First-principles data

At the r2SCAN level, BeCd3S3Se in P3m1 (at p = 1 GPa) shows a unit cell dimension a of 3.973 Å, a c of 13.46 Å, a theoretical density of 4.706 g/cc, an average distance from each atom to its closest neighbor of 2.403 Å and an average distance from the Be site to its 4 nearest neighbors of 2.321 Å.